{"formula": "HfZr₃N₂", "sg": "#164", "case": "In as a dilute alloying solute", "xc": "DFT-PBEsol", "solution energy of In on the Hf site [eV]": 1.59, "enthalpy of solution of In substituting for Hf at the solubility limit [eV]": 2.44, "change in supercell volume on replacing one hafnium atom with indium [Å³]": 2.0}